First-principles data

1. RhSr2As [P2_1/m, No. 11]: r2SCAN+rVV10 opaque-surface solar absorptance α_sol 58 %, VLT (10 nm film) 34 %, width of the energy range where the principal components of Re ε differ in sign 0.00 eV, average interband contribution to Im(ε) in the 800–2500 nm range 9.9
2. MnMo2O8 [P-1]: r2SCAN+U+rVV10 C44 24.6 GPa, C55 18.2 GPa, C66 76.1 GPa, C14 1.3 GPa, C15 1.1 GPa, C16 -19.4 GPa
3. Ti4VGa3 [I4/mcm]: r2SCAN N(E_F) 0.44 per eV per atom
4. W3Fe5Ca8O24 [P-1, No. 2]: r2SCAN+U V/N 11.5 Å³/atom